## OH-terminated α-cristobalite SiO₂(101) with 4.9 single Si-OH groups per nm², band of the antisymmetric N-C stretch of CH2 bonded to C and N (mixed with the skeletal bend at CH2 bonded to two C; one mode per cell) at the reacting site after the step O-H* + SiMe3(NC4H8) → O-SiMe2(NC4H8)* + CH4, 1.6 nm² surface cell
r2SCAN+rVV10 results
remark: such values missed their lab check in r2SCAN+rVV10; the product may have lower forms
harmonic wavenumber: 1084 cm-1